Simulation summary

GGA-PBE run on HfNi₃B₄ (P6₃/m) finished: net magnetization = 0.0 μB/atom